Computed values

amorphous SiO₂ surface at a coverage of 4.1 F atoms per nm², C atom (bonded to 3 H and N; one of 2 alike) of intact adsorbed HNMe2, coverage 0.69 per nm² / r²SCAN ΔSCF on r²SCAN+rVV10 geometries (remark: not checked against measurements; one small patch, and a learned potential made the glass; the surface is metastable, as it has a lower form) / ΔBE(C 1s) relative to C bonded to 3 H and N in HNMe2(g) 0.93 eV / initial-state part of the C 1s shift (relative to C bonded to 3 H and N in gaseous HNMe2) 1.76 eV / final-state (screening) part of the C 1s shift (relative to C bonded to 3 H and N in gaseous HNMe2) -0.83 eV